Calculated properties

Within r2SCAN meta-GGA, Al5Mn (P-62m, No. 189) is found to have a L* of 88, a redness (a*) of 1, a CIELAB b* of 1 and a CIE 1976 a,b chroma of 1. Within r2SCAN meta-GGA, ScSi3 (Cmcm, No. 63) (remark: metallic, and in good metals electrons carry most of the heat) is found to have an electron thermal conductivity k_e at 300 K (WF law) of 38 W/mK, a Pugh's ductility index (B/G) of 1.33, a longitudinal acoustic velocity of 7.77 km s⁻¹, a S-wave velocity V_S of 4.76 km s⁻¹, a Debye sound velocity v_D of 5.26 km s⁻¹, a characteristic Debye temperature Θ of 613 K and a minimal lattice thermal conductivity (k_min) of 1.5 W/mK. Ca2ZnBiSb (Cmc21) was studied in r2SCAN+rVV10, where its magnitude of C_Q(Bi) equals 352 MHz, its highest zero-field quadrupole resonance frequency of the Bi nuclei equals 58.4 MHz, its EFG tensor eigenvalue V_zz for Sb equals 15.6 ×10²¹ V/m², its Sb quadrupolar asymmetry parameter η_Q equals 0.80, its magnitude of C_Q(Sb) equals 205 MHz and its highest zero-field quadrupole resonance frequency of the Sb nuclei equals 56.1 MHz. Within r2SCAN meta-GGA, RuNi3Si4 (Pm, No. 6) is found to have a calculated bandgap of 0.00 eV.